First-principles data

WSiGe in #59, (010) surface plane, film thickness 12.1 Å by DFT-r2SCAN => electronic density of states near the Fermi level (within about 0.2 eV) 0.501 states/eV per atom